DFT results

| formula | symmetry | system | method | principal component of A(¹⁴N) with the smallest absolute value [MHz] | ¹⁴N HFC principal value A$_{ii}$ (second largest in magnitude) [MHz] | A(¹⁴N) principal value (largest in magnitude) [MHz] | core-polarization correction to the ¹⁴N Fermi-contact hyperfine coupling [MHz] |
|---|---|---|---|---|---|---|---|
| wurtzite aluminum nitride | P6$_{3}$mc | Mg$_{\mathrm{Al}}$-Zn$_{\mathrm{Al}}$, charge 0, spin 1, about Cs symmetry, nucleus: N with 2 Al at 1.88 Å, 1 Mg at 2.06 Å and 1 Zn at 2.06 Å, with the most spin | HSE06 | -4.08 | -8.46 | 35.3 | -15.9 |